Formula  Space group  Case  Theory  Hole mass (harmonic mean over directions) [m_e]
ZrSnHf2O8 (zirconium tin hafnium oxide)  Cmmm  2 + 2 superlattice  PBE  1.956
Y2TaNbO8 (yttrium tantalum niobium oxide)  P-4m2  1 + 1 superlattice  PBE  2.872
InAlP2 (indium aluminum phosphide)  P-4m2  -  revPBE  0.247
GaIn3TeSeS2  P3m1  1 + 1 superlattice  optB86b-vdW  0.228
Mg3S2Se  P-3m1  -  PBE  0.457
LaScNb2O8 (lanthanum scandium niobium oxide)  I-4  -  PBEsol  1.695
LiAgPdO2 (lithium silver palladium oxide)  Imm2  -  LDA  0.753
Cd2SeTe  P-4m2  -  PBE+D3(BJ)  0.128